Computed values

ZrHfO4 (P4/mmm) by GW (G0W0 from PBE) → theoretical bandgap 4.7 eV
ZnCdSn2O6 (Cm), [001] axis strained uniaxially by -2.25% by revPBE → theoretical bandgap 1.1 eV
In2Al3P5 (Imm2) by PBEsol → theoretical bandgap 1.2 eV
Hf2PtNiSn2 (R3m), ε_biax = +1.5% in the (0001) plane by GW (G0W0 from PBE) → theoretical bandgap 0.9 eV
BN (F-43m), [110] axis strained uniaxially by -1.2% by GW (G0W0 from PBE) → theoretical bandgap 6.0 eV; vs measured: unstrained BN (zincblende, F-43m): band gap 6.2 eV (298 K)
In2Ga2As3Sb (R3m), [0001] axis strained uniaxially by -1.5% by rev-vdW-DF2 → theoretical bandgap 0.0 eV
HgZnS2 (P2) by HSE06@PBE → theoretical bandgap 1.2 eV
B3Al2Sb5 (I-4m2) by PBE (remark: doubtful: the gap is so narrow that the bands may be crossed or inverted) → theoretical bandgap 0.1 eV